According to r2SCAN, H interstitial near the interface of SiO2 and Si0.5Ge0.5(001) strained to Si (0.9 Å from interface 2 in a-SiO2, bonded to 1 O for q = +1 and to 1 Si for q = -1) (remark: one site in one model; its rebonding leaves an atom further out short of a bond; the same calculation in HSE06 missed its lab check) has a thermodynamic charge transition level ε(0/-1) referenced to the Si0.5Ge0.5 valence band maximum of 0.23 eV.